Calculated properties

AsPd₄Se₇ [P2₁, No. 4], (101̄) surface, slab: large
functional: r2SCAN
adsorption energy of H by r2SCAN: -0.16 eV
adsorption energy of S by r2SCAN: -0.24 eV
adsorption energy of H less that of S by r2SCAN: 0.08 eV

perovskite dysprosium orthogallate, point defect Mg_Ga
functional: r2SCAN, against HSE06's band edges
remark: 4f levels left out
defect's acceptor level, above the valence-band top: 0.84 eV
defect's deepest level, from the nearer band edge: 0.84 eV

NaS₈TaW₃ [P6₃/mmc, No. 194]
functional: r2SCAN
formation energy: -1.08 eV per atom

InS₁₈Sc₁₇Te₉ [Imm2, No. 44]
functional: HSEsol
formation energy: -1.83 eV per atom

CaCd₂FHHg₂O₅ [C2/m, No. 12]
functional: G0W0 from r2SCAN
calculated band gap by G0W0: 2.77 eV

MoNb₁₅Ni₈O₄₈ [P1, No. 1]
functional: r2SCAN+U
density: 5.62 g/cm³
energy above competing phases: 3 meV/atom

N₅Nb₃ [Cmcm, No. 63]
functional: r2SCAN, at 300 K with vibrations
volume at 300 K with vibrations by r2SCAN: 12.95 Å³ per atom

HfIn₆Lu₂₁N₂₈ [R3̄, No. 148], point defect Hᵢ
functional: r2SCAN
binding energy of one added H atom: -1.12 eV
volume that one added H atom takes up: 4.0 Å³
change of the cell's net moment with one H atom added: 0.00 μB